DFT results

When an O atom (bonded to 2 In and 2 Zn; 3.64 Å from the defect) at interstitial H (charge +1; as a hydroxyl; nearest metals In at 2.6 Å, In at 2.7 Å, In at 2.8 Å, Ga at 2.8 Å and Zn at 2.9 Å) in amorphous InGaZnO4 (cooled at 270 K/ps) is calculated with HSE06 on r2SCAN geometries (remark: such values missed their lab check; a learned potential made the glass; includes a lasting rearrangement of the glass), the quadrupole coupling C_Q of ¹⁷O is 3.34 MHz.